Computed values

Formula; Space group; Theory; Magnetic moment [μ_B/atom]
Ba3MgPu2O9; P-3m1; DFT (r2SCAN); 0.00
Bi2NiTi8; C2/m, No. 12; DFT (r2SCAN); 0.00
NpIn3Sc2Se6; C2/m, No. 12; r²SCAN+rVV10; 0.00
TiMn2S6; P-3m1, No. 164; r²SCAN+rVV10; 0.67
Al5Cu2Ce; Immm, No. 71; DFT (r2SCAN); 0.12
Fe3MnB4; Pm, No. 6; DFT (r2SCAN); 1.07
AlNi4; Imma, No. 74; DFT (r2SCAN); 0.26
C22H20N2O18U2; P-1, No. 2; r²SCAN+rVV10; 0.00